| compound | symmetry | case | method | result |
|---|---|---|---|---|
| 3R-silver gallium oxide | - | - | mBEEF | electron effective mass 0.34 m_0 |
| ordered Ta₀.₅Nb₀.₅S₂ | R3m, rhombohedral | m/n superlattice, m = 1, n = 1 | rVV10 | DOS within ~0.4 eV of E_F 0.582 states/eV per atom |